{"formula": "Pu2Ir3Ga", "sg": "R-3m", "case": "(01-12) surface, slab: large", "xc": "RPBE", "adsorption energy of H by RPBE [eV]": -0.674}
{"formula": "LaMg6Sn2", "sg": "P4/mmm", "case": "(112) surface", "xc": "RPBE", "adsorption energy of H by RPBE [eV]": -0.29}
{"formula": "Zr5Te4 (110) surface", "sg": "I4/m, #87", "xc": "RPBE", "adsorption energy of H by RPBE [eV]": -0.52, "adsorption energy of N by RPBE [eV]": -2.19, "adsorption energy of H less that of N by RPBE [eV]": 1.67}
{"formula": "Nb3Al2C (110) surface", "sg": "P4132, #213", "xc": "RPBE", "adsorption energy of H by RPBE [eV]": -0.85}
{"formula": "Ni2PtSi (101) surface", "sg": "I4/mcm, #140", "xc": "RPBE", "adsorption energy of H by RPBE [eV]": -0.50, "adsorption energy of S by RPBE [eV]": -1.138, "adsorption energy of H less that of S by RPBE [eV]": 0.64}
{"formula": "Y4CoSe3 (100) surface", "sg": "Pm-3m, #221", "xc": "RPBE", "adsorption energy of H by RPBE [eV]": -0.87, "adsorption energy of OH by RPBE [eV]": -1.43, "adsorption energy of H less that of OH by RPBE [eV]": 0.56}
{"formula": "ZrS2 (100) surface", "sg": "Fd-3m, #227", "xc": "RPBE", "adsorption energy of H by RPBE [eV]": 0.10}
{"formula": "WAlB MAB phase (010) surface", "xc": "RPBE", "adsorption energy of H by RPBE [eV]": -0.75, "adsorption energy of OH by RPBE [eV]": -1.591, "adsorption energy of H less that of OH by RPBE [eV]": 0.84}
{"formula": "Fe2Co3Al", "sg": "Cmmm", "case": "(010) surface", "xc": "RPBE", "adsorption energy of H by RPBE [eV]": -0.47}
{"formula": "ZnAl2GeN4 (010) surface", "sg": "Pmn21, #31", "xc": "RPBE", "adsorption energy of H by RPBE [eV]": -1.50}
{"formula": "AuCu3-type UGe3 (111) surface", "xc": "RPBE", "adsorption energy of H by RPBE [eV]": 0.31, "adsorption energy of OH by RPBE [eV]": -1.09, "adsorption energy of H less that of OH by RPBE [eV]": 1.40}
{"formula": "Cu2ZnGeTe3S", "sg": "Cm", "case": "(010) surface", "xc": "RPBE", "adsorption energy of H by RPBE [eV]": 0.52}